With GGA-PBEsol, we obtain for the point defect Al_Ga in GaCu3Sc2 (R-3m, #166) (on 1 of 4 sublattice sites) an energy of substitution of 0.05 eV.
With LDA, we obtain for the point defect Mn_Ta (6-fold site) in Ta4Zr2C5Si (Pm, #6) (on 1 of 8 sublattice sites) (remark: doubtful: it includes the strain energy of another functional's geometry) an energy of substitution of 3.58 eV.